Computed values

When the reaction O-H* + PCl3 → O-PCl2* + HCl on methylated a-SiO2 (SiOCH model) with 2.8 Si-CH3 and 1.4 OH per nm² (1.45 nm² supercell) is calculated with HSE06-D3(BJ)//r2SCAN+rVV10 (remark: r2SCAN+rVV10 missed its lab check on barriers; one patch of a glass that a learned potential made; the slab may have a lower form), the activation barrier from the adsorbed state is 1.57 eV and the ETS relative to the separated reactants is 0.91 eV.